Computed values

## IrRh$_{2}$ (I4$_{1}$/amd), (001) surface, 11.4 Å thin film
r2SCAN meta-GGA results
workfunction: 5.40 eV

## RhAu2Zn3 (P4/mmm), (110) surface, 8.6 Å film
r2SCAN meta-GGA results
workfunction: 4.82 eV